First-principles data

[DFT-LDA] GaInPSb (No. 12): density of states within about 0.2 eV of the Fermi level = 0.373 states/eV per atom, mean Fermi velocity = 10.65 10⁵ m/s
[GW (G0W0@PBE)] HfMoO5 (No. 6), -3% uniaxial strain along [100]: computed smallest direct gap = 1.797 eV